TaVWMo (F-43m); r²SCAN; formation energy: -0.1 eV per atom
Cu2ScLa (R-3m); r²SCAN; unscreened plasma frequency: 2.56 eV; root-mean-square Fermi velocity: 3.05 ×10⁵ m/s; ρλ: 24.9 ×10⁻¹⁶ Ω m²; lowest plasma frequency ωp: 2.54 eV; maximum Drude plasma frequency: 2.59 eV; resistivity scaling figure of merit ρλ for the best axis: 22.2 ×10⁻¹⁶ Ω m²
Ga2InPd2La (P-3m1); r²SCAN; unscreened plasma frequency: 5.07 eV; root-mean-square Fermi velocity: 5.74 ×10⁵ m/s; ρλ: 12.0 ×10⁻¹⁶ Ω m²; lowest plasma frequency ωp: 3.74 eV; maximum Drude plasma frequency: 5.62 eV; resistivity scaling figure of merit ρλ for the best axis: 10.2 ×10⁻¹⁶ Ω m²
ZnAuNiLa2 (P21/m); r²SCAN; magnitude of e²qQ/h at the Zn site: 8.28 MHz; highest-frequency Zn NQR line: 2.45 MHz
NpLi6RbO6 (R-3m); r²SCAN shifted to the HSE06 gap; direct-transition absorption onset at α = 1 × 10⁴ cm⁻¹: 3.30 eV; computed absorption onset relative to the band gap: 0.13 eV; direct-transition absorption onset at α = 10 × 10⁴ cm⁻¹: 5.69 eV; linear absorption coefficient (direct transitions, 589 nm): 0.00 per μm; maximum theoretical PV efficiency for a 0.5-micrometer-thick absorber (direct absorption only): 1.5 %
Pt2Rh3V4 (C2/m); r²SCAN; partial DOS of V 3d states at EF per eV and V atom: 1.07; partial DOS of Rh 4d states at EF per eV and Rh atom: 0.45; partial DOS of Pt 5d states at EF per eV and Pt atom: 0.28
NbHfCAs (P-3m1); r²SCAN; single-crystal elastic constant C11: 337 GPa; single-crystal elastic constant C12: 103 GPa; single-crystal elastic constant C13: 139 GPa; single-crystal elastic constant C33: 364 GPa; single-crystal elastic constant C44: 173 GPa; single-crystal elastic constant C14: -1.9 GPa
Ti4AuZnN2 (P-6m2); r²SCAN; shear modulus G: 94.5 GPa; Young's modulus of elasticity: 239 GPa; Poisson's ratio: 0.26; D_calc: 7.59 g cm⁻³; bulk modulus under hydrostatic loading: 169 GPa; A^U: 0.21
In5PdSr (P4/mmm); r²SCAN; magnitude of e²qQ/h at the Pd site: 11.5 MHz; highest-frequency Pd NQR line: 3.44 MHz
Zr8Hf2Sc (P-1); r²SCAN; cell volume per atom: 23 Å³ per atom
Co4ZnCu3O12 (Im-3); r²SCAN+U; per-atom electron population of the occupied Cu(3d) states: 9.1; DOS-weighted average of E − EF over occupied Cu 3d states: -4.20 eV; per-atom electron population of the occupied Zn(3d) states: 10; DOS-weighted average of E − EF over occupied Zn 3d states: -5.54 eV; per-atom electron population of the occupied Co(3d) states: 7.1; DOS-weighted average of E − EF over occupied Co 3d states: -2.85 eV
TiO(SeO4) (C2/c); r²SCAN; per-atom electron population of the occupied Ti(3d) states: 1.9; barycentre of the filled part of the Ti 3d band referenced to the valence band edge Ev: -2.90 eV; per-atom electron population of the occupied Se(4p) states: 1.4; barycentre of the filled part of the Se 4p band referenced to the valence band edge Ev: -5.91 eV; per-atom electron population of the occupied O(2p) states: 4.8; barycentre of the filled part of the O 2p band referenced to the valence band edge Ev: -2.44 eV
Cs2KMoF6 (Fm-3m); r²SCAN+U shifted to the HSE06 gap; direct-transition absorption onset at α = 10 × 10⁴ cm⁻¹: 8.36 eV; linear absorption coefficient (direct transitions, 589 nm): 0.00 per μm; maximum theoretical PV efficiency for a 0.5-micrometer-thick absorber (direct absorption only): 0.0 %
Cu2Mg2Ca3Sb4 (P-3m1); r²SCAN+rVV10; per-atom electron population of the occupied Cu(3d) states: 9.8; barycentre of the filled part of the Cu 3d band referenced to the valence band edge Ev: -3.24 eV; per-atom electron population of the occupied Sb(5s) states: 1.7; barycentre of the filled part of the Sb 5s band referenced to the valence band edge Ev: -9.90 eV; per-atom electron population of the occupied Sb(5p) states: 4.8; barycentre of the filled part of the Sb 5p band referenced to the valence band edge Ev: -2.89 eV
PtCaTeO6 (P312); HSE; computed band gap Eg: 4.1 eV
Au2Se (P4/nmm); r²SCAN+rVV10; shear modulus G: 13.1 GPa; Young's modulus of elasticity: 34.9 GPa; Poisson's ratio: 0.33; D_calc: 10.9 g cm⁻³; bulk modulus under hydrostatic loading: 29.5 GPa; A^U: 4.7
CrAsTe (P213); r²SCAN; per-atom electron population of the occupied Cr(3d) states: 4.8; barycentre of the filled part of the Cr 3d band referenced to the valence band edge Ev: -1.78 eV; per-atom electron population of the occupied As(4s) states: 1.7; barycentre of the filled part of the As 4s band referenced to the valence band edge Ev: -10.29 eV; per-atom electron population of the occupied As(4p) states: 3.7; barycentre of the filled part of the As 4p band referenced to the valence band edge Ev: -2.39 eV
Rh9VNb2 (P4/mmm); r²SCAN; imaginary part of the interband dielectric function at 3 eV: 30; imaginary part of the interband dielectric function at 5 eV: 7.4
GaCaSrGeN (P21/m); r²SCAN; single-crystal elastic constant C46: 7.9 GPa
RhMn2S4 (C2/m); r²SCAN; zz component of the Mn electric-field-gradient tensor in its principal axis system: -1.31 ×10²¹ V/m²; quadrupole asymmetry parameter for manganese: 0.08; magnitude of e²qQ/h at the Mn site: 10.5 MHz; highest-frequency Mn NQR line: 3.14 MHz; zz component of the Rh electric-field-gradient tensor in its principal axis system: -3.73 ×10²¹ V/m²; quadrupole asymmetry parameter for rhodium: 0.15
LaCo9Ga4 (I4/mcm); r²SCAN; formation energy: -0.2 eV per atom
CuPS3 (P42/mnm); r²SCAN; bulk modulus: 32 GPa
LaTlBr4 (C2/c); r²SCAN+rVV10; CBM effective mass: 20.00 m₀
ordered CoSb0.5P0.5 (Pmmn); r²SCAN; computed band gap Eg: 0.0 eV